Calculated properties

compound & case & functional & remark & excess stress per face along the cell's 5.12 Å edge (positive if tensile) [N/m] & excess stress per face perpendicular to the cell's 5.12 Å edge (positive if tensile) [N/m] & magnitude of the shear excess stress per face along the cell's 5.12 Å edge [N/m] \\
\hline
vacuum-separated ZrO$_2$ (011) slab containing 8 cation planes and constructed from the non-centrosymmetric orthorhombic structure (space group Pca2_1) & polar c axis, -3% in-plane biaxial strain, unpassivated & r2SCAN+rVV10 & not checked against measurements; includes the effect of the field from its faces' net charge; it may have no barrier to the lower form; only metastable & 0.61 & 5.03 & 0.82 \\